DFT results

We ran PBEsol on ZnNbF6 (11-20) (space group R-3, rhombohedral) (10.5 Å slab) and found that its ionization potential is 4.19 eV.

When BaSrZnP2 (100) (space group Cmc21, orthorhombic) (8.5 Å slab) is calculated with PBEsol, the ionization potential is 3.23 eV.

When MgSnSb2 (110) (space group I-42d, tetragonal) (9.2 Å slab) is calculated with LDA, the ionization potential is 4.99 eV.

We ran r²SCAN on hexagonal YH3O3 (0001) (8.7 Å slab) and found that its ionization potential is 5.64 eV.

We ran HSE12s on pyrite-type lead dioxide (110) (5.7 Å slab) and found that its ionization potential is 7.63 eV.

When a two-dimensional (2D) nanosheet of PtSSe (space group C2/m, monoclinic) (3-layer stack) is calculated with rVV10, the ionization potential is 5.39 eV.

We ran r²SCAN on the (11-20) surface of InAl4P4As (space group R3m) (4.0 Å film) and found that its ionization potential is 6.12 eV.

We ran r²SCAN on a two-dimensional (2D) nanosheet of Cu2MoSe4 (space group I-42m, tetragonal) (2-layer stack) and found that its ionization potential is 5.46 eV.

We ran HISS on cesium nickel bromide (11-20) (space group P63/mmc, hexagonal) (7.4 Å slab) and found that its ionization potential is 7.17 eV.

We ran r²SCAN on S-site O in a sheet of BiSF (x_O = 25%) (remark: doubtful) and found that its ionization potential is 7.22 eV.

When zinc tungstate (010) (space group P21/c, monoclinic) (9.3 Å slab) is calculated with r²SCAN, the ionization potential is 7.85 eV.

When Zn2CdTe3 (100) (space group Cmc21, orthorhombic) (6.6 Å slab) is calculated with r²SCAN, the ionization potential is 5.82 eV.